First-principles data

At the RPBE level, an N-Si2 dangling bond near the polar Al0.25Ga0.75N/Si3N4 interfaces (4.8 Å into the amorphous Si3N4 from interface 2, the N face, (000-1), of Al0.25Ga0.75N against Si3N4, total charge 0, reaction: N-H → bare N + H on a nearby anion) (remark: one path at one site in one model; not checked against measurements) shows an energy of the initial state relative to the neutral passivated site alone of 0.36 eV, an energy of the transition state relative to the neutral passivated site alone of 0.45 eV and an energy of the final state relative to the neutral passivated site alone of 0.20 eV.